{"formula": "Ba2Cd(OH)6", "sg": "P2_1/c", "xc": "r2SCAN shifted to the HSE06 gap", "onset of direct absorption at 1 per μm [eV]": 5.61, "calculated onset above band gap [eV]": 0.71, "onset of direct absorption at 10 per μm [eV]": 6.37, "direct absorption at 589 nm [per μm]": 0.00, "efficiency of an ideal solar cell 0.5 μm thick by direct absorption [%]": 0.0}
{"formula": "Rb3ReF8", "sg": "P6_3mc", "xc": "r2SCAN shifted to the HSE06 gap", "onset of direct absorption at 1 per μm [eV]": 5.20, "calculated onset above band gap [eV]": 1.49, "onset of direct absorption at 10 per μm [eV]": 7.45, "direct absorption at 589 nm [per μm]": 0.00, "efficiency of an ideal solar cell 0.5 μm thick by direct absorption [%]": 0.0}
{"formula": "Li8Nb2O9", "sg": "P-1", "xc": "r2SCAN shifted to the HSE06 gap", "onset of direct absorption at 1 per μm [eV]": 5.18, "calculated onset above band gap [eV]": 0.24, "onset of direct absorption at 10 per μm [eV]": 5.55, "direct absorption at 589 nm [per μm]": 0.00, "efficiency of an ideal solar cell 0.5 μm thick by direct absorption [%]": 0.0}
{"formula": "Gd3MnGaS7", "sg": "P63", "xc": "r2SCAN shifted to the HSE06 gap", "onset of direct absorption at 1 per μm [eV]": 2.87, "calculated onset above band gap [eV]": 0.08, "onset of direct absorption at 10 per μm [eV]": 3.21, "direct absorption at 589 nm [per μm]": 0.00, "efficiency of an ideal solar cell 0.5 μm thick by direct absorption [%]": 5.9}
{"formula": "C3H11N11O3", "sg": "P-1", "xc": "r2SCAN+rVV10 shifted to the HSE06 gap", "onset of direct absorption at 1 per μm [eV]": 4.43, "calculated onset above band gap [eV]": 0.09, "onset of direct absorption at 10 per μm [eV]": 4.45, "direct absorption at 589 nm [per μm]": 0.00, "efficiency of an ideal solar cell 0.5 μm thick by direct absorption [%]": 0.0}
{"formula": "Li2CaNpF8", "sg": "C2", "xc": "r2SCAN shifted to the HSE06 gap", "onset of direct absorption at 1 per μm [eV]": 4.40, "calculated onset above band gap [eV]": 0.32, "onset of direct absorption at 10 per μm [eV]": 7.14, "direct absorption at 589 nm [per μm]": 0.00, "efficiency of an ideal solar cell 0.5 μm thick by direct absorption [%]": 0.0}
{"formula": "V(PO4)(OH)", "sg": "C2/c", "xc": "r2SCAN+U shifted to the HSE06 gap", "onset of direct absorption at 1 per μm [eV]": 3.10, "calculated onset above band gap [eV]": 0.30, "onset of direct absorption at 10 per μm [eV]": 4.00, "direct absorption at 589 nm [per μm]": 0.00, "efficiency of an ideal solar cell 0.5 μm thick by direct absorption [%]": 3.7}
{"formula": "Ca2(SO3)(SO4)", "sg": "P-1", "xc": "r2SCAN shifted to the HSE06 gap", "onset of direct absorption at 1 per μm [eV]": 6.45, "calculated onset above band gap [eV]": 0.08, "onset of direct absorption at 10 per μm [eV]": 6.66, "direct absorption at 589 nm [per μm]": 0.00, "efficiency of an ideal solar cell 0.5 μm thick by direct absorption [%]": 0.0}
{"formula": "Co6OF11", "sg": "Amm2", "xc": "r2SCAN+U shifted to the HSE06 gap", "onset of direct absorption at 1 per μm [eV]": 2.91, "calculated onset above band gap [eV]": 0.25, "onset of direct absorption at 10 per μm [eV]": 2.95, "direct absorption at 589 nm [per μm]": 0.00, "efficiency of an ideal solar cell 0.5 μm thick by direct absorption [%]": 4.9}
{"formula": "SrBiO2Cl", "sg": "Cmcm", "xc": "r2SCAN shifted to the HSE06 gap with spin–orbit coupling", "onset of direct absorption at 1 per μm [eV]": 4.59, "calculated onset above band gap [eV]": 0.38, "onset of direct absorption at 10 per μm [eV]": 4.81, "direct absorption at 589 nm [per μm]": 0.00, "efficiency of an ideal solar cell 0.5 μm thick by direct absorption [%]": 0.0}
{"formula": "CsY(SO4)2", "sg": "P-3", "xc": "r2SCAN shifted to the HSE06 gap", "onset of direct absorption at 1 per μm [eV]": 7.65, "calculated onset above band gap [eV]": 0.04, "onset of direct absorption at 10 per μm [eV]": 7.78, "direct absorption at 589 nm [per μm]": 0.00, "efficiency of an ideal solar cell 0.5 μm thick by direct absorption [%]": 0.0}
{"formula": "C8H22N2O7", "sg": "P21", "xc": "r2SCAN+rVV10 shifted to the HSE06 gap", "onset of direct absorption at 1 per μm [eV]": 6.50, "calculated onset above band gap [eV]": 0.01, "onset of direct absorption at 10 per μm [eV]": 6.56, "direct absorption at 589 nm [per μm]": 0.00, "efficiency of an ideal solar cell 0.5 μm thick by direct absorption [%]": 0.0}
{"formula": "PbAcO2F", "sg": "P2_1/m", "xc": "r2SCAN shifted to the HSE06 gap", "onset of direct absorption at 1 per μm [eV]": 3.85, "calculated onset above band gap [eV]": 0.23, "onset of direct absorption at 10 per μm [eV]": 4.61, "direct absorption at 589 nm [per μm]": 0.00, "efficiency of an ideal solar cell 0.5 μm thick by direct absorption [%]": 0.2}
{"formula": "PbErInCl6", "sg": "P-31c", "xc": "r2SCAN+rVV10 shifted to the HSE06 gap", "remark": "4f levels left out", "onset of direct absorption at 1 per μm [eV]": 4.36, "calculated onset above band gap [eV]": 0.06, "onset of direct absorption at 10 per μm [eV]": 4.58, "direct absorption at 589 nm [per μm]": 0.00, "efficiency of an ideal solar cell 0.5 μm thick by direct absorption [%]": 0.0}
{"formula": "C8H14CdO12", "sg": "P-1", "xc": "r2SCAN+rVV10 shifted to the HSE06 gap", "onset of direct absorption at 1 per μm [eV]": 4.85, "calculated onset above band gap [eV]": 0.31, "onset of direct absorption at 10 per μm [eV]": 5.16, "direct absorption at 589 nm [per μm]": 0.00, "efficiency of an ideal solar cell 0.5 μm thick by direct absorption [%]": 0.0}
{"formula": "Ba3InB9O18", "sg": "P6_3/m", "xc": "r2SCAN shifted to the HSE06 gap", "onset of direct absorption at 1 per μm [eV]": 7.32, "calculated onset above band gap [eV]": 0.53, "onset of direct absorption at 10 per μm [eV]": 7.99, "direct absorption at 589 nm [per μm]": 0.00, "efficiency of an ideal solar cell 0.5 μm thick by direct absorption [%]": 0.0}
{"formula": "Sr4BiO(PO4)3", "sg": "P2_1/m", "xc": "r2SCAN shifted to the HSE06 gap", "onset of direct absorption at 1 per μm [eV]": 5.69, "calculated onset above band gap [eV]": 0.16, "onset of direct absorption at 10 per μm [eV]": 5.76, "direct absorption at 589 nm [per μm]": 0.00, "efficiency of an ideal solar cell 0.5 μm thick by direct absorption [%]": 0.0}
{"formula": "Cs2IF", "sg": "P4/nmm", "xc": "r2SCAN shifted to the HSE06 gap with spin–orbit coupling", "onset of direct absorption at 1 per μm [eV]": 4.91, "calculated onset above band gap [eV]": 0.05, "onset of direct absorption at 10 per μm [eV]": 5.63, "direct absorption at 589 nm [per μm]": 0.00, "efficiency of an ideal solar cell 0.5 μm thick by direct absorption [%]": 0.0}
{"formula": "CsKMn2Cl6", "sg": "C2/c", "xc": "r2SCAN+U+rVV10 shifted to the HSE06 gap", "onset of direct absorption at 1 per μm [eV]": 5.69, "calculated onset above band gap [eV]": 0.09, "onset of direct absorption at 10 per μm [eV]": 6.02, "direct absorption at 589 nm [per μm]": 0.00, "efficiency of an ideal solar cell 0.5 μm thick by direct absorption [%]": 0.0}
{"formula": "Ba3Fe2TiO8", "sg": "Ama2", "xc": "r2SCAN+U shifted to the HSE06 gap", "onset of direct absorption at 1 per μm [eV]": 3.34, "calculated onset above band gap [eV]": 0.28, "onset of direct absorption at 10 per μm [eV]": 3.63, "direct absorption at 589 nm [per μm]": 0.00, "efficiency of an ideal solar cell 0.5 μm thick by direct absorption [%]": 2.0}
{"formula": "Li3FeH7", "sg": "Cm", "xc": "r2SCAN shifted to the HSE06 gap", "onset of direct absorption at 1 per μm [eV]": 4.66, "calculated onset above band gap [eV]": 0.25, "onset of direct absorption at 10 per μm [eV]": 4.86, "direct absorption at 589 nm [per μm]": 0.00, "efficiency of an ideal solar cell 0.5 μm thick by direct absorption [%]": 0.0}
{"formula": "AcCrUO6", "sg": "P-31c", "xc": "r2SCAN+U shifted to the HSE06 gap", "onset of direct absorption at 1 per μm [eV]": 3.41, "calculated onset above band gap [eV]": 0.25, "onset of direct absorption at 10 per μm [eV]": 4.08, "direct absorption at 589 nm [per μm]": 0.00, "efficiency of an ideal solar cell 0.5 μm thick by direct absorption [%]": 1.5}
{"formula": "zinc silicate (Zn2SiO4)", "sg": "Pnma", "xc": "r2SCAN shifted to the HSE06 gap", "onset of direct absorption at 1 per μm [eV]": 5.63, "calculated onset above band gap [eV]": 0.95, "onset of direct absorption at 10 per μm [eV]": 6.44, "direct absorption at 589 nm [per μm]": 0.00, "efficiency of an ideal solar cell 0.5 μm thick by direct absorption [%]": 0.0}
{"formula": "CsBaLaCl6", "sg": "P-31c", "xc": "r2SCAN+rVV10 shifted to the HSE06 gap", "onset of direct absorption at 1 per μm [eV]": 6.82, "calculated onset above band gap [eV]": 0.05, "onset of direct absorption at 10 per μm [eV]": 6.86, "direct absorption at 589 nm [per μm]": 0.00, "efficiency of an ideal solar cell 0.5 μm thick by direct absorption [%]": 0.0}
{"formula": "BaGa4O7", "sg": "C2/c", "xc": "r2SCAN shifted to the HSE06 gap", "onset of direct absorption at 1 per μm [eV]": 4.66, "calculated onset above band gap [eV]": 0.42, "onset of direct absorption at 10 per μm [eV]": 5.45, "direct absorption at 589 nm [per μm]": 0.00, "efficiency of an ideal solar cell 0.5 μm thick by direct absorption [%]": 0.0}
{"formula": "MgBeS2", "sg": "P-4m2", "xc": "r2SCAN shifted to the HSE06 gap", "onset of direct absorption at 1 per μm [eV]": 4.99, "calculated onset above band gap [eV]": 0.75, "onset of direct absorption at 10 per μm [eV]": 5.79, "direct absorption at 589 nm [per μm]": 0.00, "efficiency of an ideal solar cell 0.5 μm thick by direct absorption [%]": 0.0}
{"formula": "Ba2PuO2(PO4)2", "sg": "C2/m", "xc": "r2SCAN shifted to the HSE06 gap", "onset of direct absorption at 1 per μm [eV]": 3.29, "calculated onset above band gap [eV]": 0.20, "onset of direct absorption at 10 per μm [eV]": 3.61, "direct absorption at 589 nm [per μm]": 0.00, "efficiency of an ideal solar cell 0.5 μm thick by direct absorption [%]": 2.1}
{"formula": "Rb3AgF6", "sg": "P2_1/c", "xc": "r2SCAN shifted to the HSE06 gap", "onset of direct absorption at 1 per μm [eV]": 3.08, "calculated onset above band gap [eV]": 0.00, "onset of direct absorption at 10 per μm [eV]": 3.11, "direct absorption at 589 nm [per μm]": 0.00, "efficiency of an ideal solar cell 0.5 μm thick by direct absorption [%]": 1.0}
{"formula": "C6H6BClO2", "sg": "P2_1/c", "xc": "r2SCAN+rVV10 shifted to the HSE06 gap", "onset of direct absorption at 1 per μm [eV]": 4.71, "calculated onset above band gap [eV]": 0.00, "onset of direct absorption at 10 per μm [eV]": 4.83, "direct absorption at 589 nm [per μm]": 0.00, "efficiency of an ideal solar cell 0.5 μm thick by direct absorption [%]": 0.0}
{"formula": "CaMgOS", "sg": "Pca21", "xc": "r2SCAN shifted to the HSE06 gap", "onset of direct absorption at 1 per μm [eV]": 4.55, "calculated onset above band gap [eV]": 0.43, "onset of direct absorption at 10 per μm [eV]": 4.89, "direct absorption at 589 nm [per μm]": 0.00, "efficiency of an ideal solar cell 0.5 μm thick by direct absorption [%]": 0.0}
{"formula": "C10H8CuN2O6V2", "sg": "P-1", "xc": "r2SCAN+rVV10 shifted to the HSE06 gap", "onset of direct absorption at 1 per μm [eV]": 3.49, "calculated onset above band gap [eV]": 0.10, "onset of direct absorption at 10 per μm [eV]": 5.00, "direct absorption at 589 nm [per μm]": 0.00, "efficiency of an ideal solar cell 0.5 μm thick by direct absorption [%]": 0.5}
{"formula": "K3TaSe2S2", "sg": "Fmm2", "xc": "r2SCAN+rVV10 shifted to the HSE06 gap", "onset of direct absorption at 1 per μm [eV]": 3.17, "calculated onset above band gap [eV]": 0.03, "onset of direct absorption at 10 per μm [eV]": 3.51, "direct absorption at 589 nm [per μm]": 0.00, "efficiency of an ideal solar cell 0.5 μm thick by direct absorption [%]": 2.9}